r²SCAN ΔSCF on r²SCAN+rVV10 geometries predicts that a surface Ta atom (bonded to H and 3 N; level with the adsorbate-free surface's top heavy atom) beside reacted MeOH (split into CH3O (on Ta) and H (on Ta)) on bare θ-TaN(0001), ending in Ta (coverage 1.12 per nm²) (remark: its lab check passed, but had no case like this; the surface is metastable, as it has a lower form; other products may be lower) has a Ta 4f7/2 chemical shift referenced to the substrate's own Ta 4f7/2 line of -0.96 eV, a Ta 4f7/2 initial-state shift vs. the substrate line of -0.51 eV and a final-state (screening) contribution to the Ta 4f7/2 binding energy shift from the substrate line of -0.45 eV.